First-principles data

With r2SCAN, we obtain for Sr substituting for K (Sr_K) (8-fold site) in K2P3 (space group Fddd) (substitution level 1/16) (remark: doubtful) a total spin moment ms of the cell of 0.331 μ_B and a maximum site-projected spin moment of 0.019 μ_B.